Computed values

Within HSE06, the F_O defect in monoclinic ZrO2 (P2_1/c, No. 14) (ground-state structure at each charge state q) (remark: not checked against measurements) is found to have a transition level above valence band (+1/0) of 5.10 eV, a pressure coefficient of the transition level's height above the valence band (+1/0) of 9 meV/GPa and a pressure coefficient of the transition level's depth below the conduction band (+1/0) of -13 meV/GPa.
Within HSE06, the Ge_Al defect in YAl3N4 (Cm, No. 8) (atomically ordered alloy, substitution at the 2a Wyckoff site, 4 neighbouring N atoms, average site–N distance 1.96 Å) (remark: the host's gap may be too narrow; this method missed its lab check) is found to have a transition level above valence band (+1/-1) of 2.91 eV and a transition level below conduction band (+1/-1) of 0.83 eV.
Within r2SCAN, a vacancy of N in wurtzite AlN (P63mc) (net spin 1 μB at charge +2 and 0 μB at charge +1) (remark: this method missed its lab check) is found to have a transition level above valence band (+2/+1) of 0.43 eV and a transition level below conduction band (+2/+1) of 4.48 eV.
The Sn_As defect in CuAu-I Ga0.5Al0.5As (alloy with an ordered atomic arrangement) was studied in DD-RSH-CAM (remark: a lower state may be missing; this method missed its lab check), where its transition level above valence band (0/-1) equals 0.61 eV and its transition level below conduction band (0/-1) equals 1.42 eV.
Within HISS, the Se_O defect in low quartz (SiO2) (net spin moment: 1 μB for charge -1, 0 μB for charge -2, metastable defect configuration for charge -2) (remark: one charge is never the lowest (negative U); it has rearranged away from the named sites; this method missed its lab check) is found to have a transition level above valence band (-1/-2) of 8.35 eV and a transition level below conduction band (-1/-2) of 0.62 eV.
O on N's site next to interstitial O in beta-Si3N4 (P63/m) (in its lowest form at each charge) was studied in r2SCAN (remark: not checked against measurements), where its transition level above valence band (0/-1) equals 0.75 eV, its pressure coefficient of the transition level's height above the valence band (0/-1) equals -6 meV/GPa and its pressure coefficient of the transition level's depth below the conduction band (0/-1) equals 21 meV/GPa.
The S_P defect in cubic BP was studied in r2SCAN with HSE06 band edges + a hydrogenic model with r2SCAN's band mass (remark: this method missed its lab check), where its transition level above valence band (+1/0) equals 1.91 eV and its transition level below conduction band (+1/0) equals 0.06 eV.
Within DD-RSH-CAM, the H_i defect in paratellurite (TeO2) (remark: the host's gap may be too wide; not checked against measurements) is found to have a transition level above valence band (+1/-1) of 3.35 eV and a transition level below conduction band (+1/-1) of 1.58 eV.
As on Se's site in 2H-MoSe2 (P63/mmc) was studied in HSE06 (remark: may be too deep; not checked against measurements), where its transition level above valence band (0/-1) equals 0.17 eV and its transition level below conduction band (0/-1) equals 1.24 eV.
Within HSE06, the Cr_i defect in alpha-Al2O3 (remark: a lower state may be missing; the guest may have taken a host atom's site; less sure for a partly filled d or f shell; the carriers may be the host's own; a charge may not be stable; the host's gap may be too narrow; this method missed its lab check) is found to have a transition level above valence band (+4/+3) of 0.39 eV and a transition level below conduction band (+4/+3) of 7.72 eV.
Experiment gives GaAs (F-43m) a defect level above the valence band of 0.16 eV (for Co, 300 K, deep acceptor) and a defect level above the valence band of 0.16 eV (for Co, acceptor). Co on Ga's site in zinc-blende GaAs (F-43m) was studied in DD-RSH-CAM (remark: spin-orbit coupling matters here, and is left out; may be too deep; less sure for a partly filled d or f shell; this method missed its lab check), where its transition level above valence band (0/-1) equals 0.17 eV and its transition level below conduction band (0/-1) equals 1.40 eV.
As measured, CdTe (F-43m) has a defect level above the valence band of 0.263 eV (for Au, acceptor, substitutional on Cd site, photoluminescence) and a defect level above the valence band of 263 meV (for Au, acceptor on Cd site, 1s3/2 ground state). Au on Cd's site in zinc-blende CdTe (F-43m) was studied in DD-RSH-CAM (remark: spin-orbit coupling matters here, and is left out; less sure for a partly filled d or f shell; this method missed its lab check), where its transition level above valence band (0/-1) equals 0.49 eV and its transition level below conduction band (0/-1) equals 1.47 eV.
Within r2SCAN with HSE06 band edges, Ca on Si's site in 4H-SiC (P63mc) (on the 2a site with 4 C neighbours at a mean 1.88 Å) (remark: the host's gap may be too narrow) is found to have a transition level above valence band (+1/0) of 0.77 eV, a transition level below conduction band (+1/0) of 2.37 eV, a transition level above valence band (0/-1) of 1.28 eV, a transition level below conduction band (0/-1) of 1.86 eV, a transition level above valence band (-1/-2) of 1.74 eV and a transition level below conduction band (-1/-2) of 1.40 eV.
Within r2SCAN with HSE06 band edges + a hydrogenic model with r2SCAN's band mass, the Sn_In defect in ZnInGaO4 (R3m, No. 160) (remark: the host's gap may be too narrow; this method missed its lab check) is found to have a transition level above valence band (+1/0) of 3.00 eV and a transition level below conduction band (+1/0) of 0.03 eV.
Within HSE06, H substituting for S in free-standing monolayer 1T-PtS2 (remark: such values missed their lab check) is found to have a transition level above valence band (+1/0) of 0.98 eV, a transition level below conduction band (+1/0) of 1.71 eV, a transition level relative to the vacuum level (+1/0) of -6.04 eV, a transition level above valence band (0/-1) of 1.78 eV, a transition level below conduction band (0/-1) of 0.91 eV and a transition level relative to the vacuum level (0/-1) of -5.24 eV.
Within DD-r2SCAN, the N_i defect in zincite (ZnO) (total magnetic moment 2 μB for q = +1 and 1 μB for q = 0) is found to have a transition level above valence band (+1/0) of 2.46 eV and a transition level below conduction band (+1/0) of 0.88 eV.
Within dielectric-dependent range-separated hybrid r2SCAN, substitutional Hf on the Mo site next to Te vacancy in freestanding 2H-MoTe2 monolayer (remark: such values missed their lab check) is found to have a transition level above valence band (+1/0) of 0.49 eV, a transition level below conduction band (+1/0) of 1.41 eV, a transition level relative to the vacuum level (+1/0) of -4.91 eV, a transition level above valence band (0/-1) of 0.54 eV, a transition level below conduction band (0/-1) of 1.36 eV and a transition level relative to the vacuum level (0/-1) of -4.86 eV.
fluorine adatom on free-standing monolayer hexagonal BN was studied in r2SCAN+rVV10 (remark: depends on the cell's size; such values missed their lab check), where its transition level above valence band (+1/0) equals -0.49 eV and its transition level relative to the vacuum level (+1/0) equals -6.53 eV.
Within HSE06, a vacancy of O in HfZrO4 (Pc) (on the O site with 2 Hf + 2 Zr neighbours at a mean 2.19 Å, net spin 1 μB at charge +1 and 0 μB at charge 0, in a metastable form at charge +1) is found to have a transition level above valence band (+1/0) of 3.83 eV and a transition level below conduction band (+1/0) of 1.79 eV.
Within HSE06, Sn on Se's site in zinc-blende ZnSe (F-43m) (remark: the host's gap may be too narrow) is found to have a transition level above valence band (+4/+3) of 0.41 eV, a transition level below conduction band (+4/+3) of 2.01 eV, a transition level above valence band (+3/+1) of 0.47 eV, a transition level below conduction band (+3/+1) of 1.95 eV, a transition level above valence band (+1/0) of 0.99 eV and a transition level below conduction band (+1/0) of 1.43 eV.
The Ba_Mg defect in rock-salt MgO was studied in HSE06 (remark: the host's gap may be too narrow), where its transition level above valence band (+1/0) equals 0.56 eV and its transition level below conduction band (+1/0) equals 5.98 eV.
a freestanding 2H-phase WS2 monolayer with one S atom replaced by N under 2% in-plane biaxial compression was studied in r2SCAN+rVV10 (remark: such values missed their lab check), where its transition level above valence band (+1/0) equals -0.36 eV, its transition level below conduction band (+1/0) equals 2.47 eV, its transition level relative to the vacuum level (+1/0) equals -6.23 eV, its transition level above valence band (0/-1) equals 0.78 eV, its transition level below conduction band (0/-1) equals 1.33 eV and its transition level relative to the vacuum level (0/-1) equals -5.09 eV.
an interstitial Mo atom located within the sheet of suspended single-layer Janus 2H-MoSSe was studied in r2SCAN+rVV10 (remark: the same atoms are lower as another defect; such values missed their lab check), where its transition level above valence band (0/-1) equals 1.77 eV, its transition level below conduction band (0/-1) equals -0.10 eV, its transition level relative to the vacuum level (0/-1) equals -4.11 eV, its transition level above valence band (-1/-2) equals 2.16 eV, its transition level below conduction band (-1/-2) equals -0.49 eV and its transition level relative to the vacuum level (-1/-2) equals -3.72 eV.
The Fe_i defect in α-Ge was studied in DD-RSH-CAM (remark: an unsure finite-size correction; a lower state may be missing; spin-orbit coupling matters here, and is left out; less sure for a partly filled d or f shell; a charge may not be stable; this method missed its lab check), where its transition level above valence band (+2/+1) equals 0.26 eV and its transition level below conduction band (+2/+1) equals 0.45 eV.
Mo on Al's site in Al7BN8 (Cm) (an ordered alloy, on the 4b site with 4 N neighbours at a mean 1.90 Å) was studied in DD-RSH-CAM (remark: less sure for a partly filled d or f shell; a charge may not be stable; the carriers may be the host's own), where its transition level above valence band (-2/-3) equals 5.71 eV and its transition level below conduction band (-2/-3) equals 0.20 eV.
Within r2SCAN, the B_i defect in zinc-blende Si0.5Ge0.5 (ordered alloy, total magnetic moment 0 μB for q = +1 and 1 μB for q = 0, metastable configuration for q = 0) (remark: one charge is never the lowest (negative U); this method missed its lab check) is found to have a transition level above valence band (+1/0) of 0.77 eV and a transition level below conduction band (+1/0) of 0.00 eV.
The Sn_Si defect in Si2ON2 (Cmc2_1, No. 36) was studied in DD-RSH-CAM (remark: a charge may not be stable; the carriers may be the host's own; the host's gap may be too wide), where its transition level above valence band (-2/-4) equals 7.87 eV and its transition level below conduction band (-2/-4) equals 0.24 eV.
Sn-for-Ge substitution in suspended single-layer GeSe with puckered (phosphorene-like) structure was studied in rev-vdW-DF2 (remark: an unsure charge correction; such values missed their lab check), where its transition level above valence band (0/-2) equals 1.75 eV, its transition level below conduction band (0/-2) equals -0.56 eV and its transition level relative to the vacuum level (0/-2) equals -2.96 eV.
The As_i defect in LiNbO3-type LiTaO3 was studied in r2SCAN with HSE06 band edges (remark: a lower state may be missing; the host's gap is unsure), where its transition level above valence band (-1/-3) equals 4.53 eV and its transition level below conduction band (-1/-3) equals 0.91 eV.
The Mg_i defect in romarchite (SnO) was studied in r2SCAN+rVV10 with HSE06 band edges (remark: an unsure finite-size correction; a lower state may be missing; a charge may not be stable; the carriers probably lie mostly on the host's atoms; this method missed its lab check), where its transition level above valence band (+2/+1) equals 0.14 eV and its transition level below conduction band (+2/+1) equals 0.14 eV.
Within HSE06, the F_O defect in ferroelectric LiNbO3 (remark: the host's gap is unsure; this method missed its lab check) is found to have a transition level above valence band (+1/0) of 4.53 eV and a transition level below conduction band (+1/0) of 0.70 eV.
Sb on Ta's site in B-Ta2O5 (C2/c) was studied in DD-RSH-CAM, where its transition level above valence band (+1/0) equals 1.52 eV, its transition level below conduction band (+1/0) equals 4.13 eV, its transition level above valence band (0/-2) equals 4.51 eV and its transition level below conduction band (0/-2) equals 1.14 eV.